DFT results

- trigonal NbMo2 [P-3m1]: HSE06 hybrid DFT heat of formation -0.09 eV atom⁻¹